Simulation summary

At the ωB97M-V//ωB97X-D3(BJ) level, the gas-phase dissociative electron attachment e⁻ + AgCl(C2H4) → AgCl⁻ + C2H4 (remark: not checked against measurements) shows a thermochemical threshold energy at 0 K of -0.36 eV.
At the B2GP-PLYP-D3(BJ)//ωB97X-D3(BJ) level, the gas-phase dissociative electron attachment e⁻ + PH2Me → PHMe⁻ + H (remark: not checked against measurements) shows a thermochemical threshold energy at 0 K of 2.57 eV.
At the ωB97M-V//ωB97X-D3(BJ) level, the process CrOCl(g) + e⁻ → CrO(g) + Cl⁺(g) + 2e⁻ (remark: not checked against measurements) shows a thermochemical threshold energy at 0 K of 17.34 eV.
According to B2GP-PLYP-D3(BJ)//ωB97X-D3(BJ), the gas-phase dissociative ionization e⁻ + PdCp(NH2) → Pd(NH2) + Cp⁺ + 2 e⁻ (remark: not checked against measurements) has a thermochemical threshold energy at 0 K of 10.79 eV.
According to PBE0-D3(BJ)//ωB97X-D3(BJ), the gas-phase dissociative electron attachment e⁻ + SiF(OMe) → Si(OMe)⁻ + F (remark: not checked against measurements) has a thermochemical threshold energy at 0 K of 5.73 eV.
At the PBE0-D3(BJ)//ωB97X-D3(BJ) level, the gas-phase ion-pair formation e⁻ + TiCl3(NHMe) → TiCl3⁻ + NHMe⁺ (rearranged) + e⁻ (remark: not checked against measurements) shows a thermochemical threshold energy at 0 K of 7.20 eV.
According to CCSD(T)//ωB97X-D3(BJ), the process GeOI(g) + e⁻ → GeO(g) + I⁺(g) + 2e⁻ (remark: not checked against measurements) has a thermochemical threshold energy at 0 K of 10.45 eV.
According to PBE0-D3(BJ)//ωB97X-D3(BJ), the gas-phase ion-pair formation e⁻ + SiH2(OEt) → SiH(OEt)⁺ + H⁻ + e⁻ (remark: not checked against measurements) has a thermochemical threshold energy at 0 K of 9.95 eV.